When HfSi (Pnma) (on the lattice of PtSi) is calculated with PBE, the electronic density of states near the Fermi level (within about 0.4 eV) is 0.330 states/eV per atom.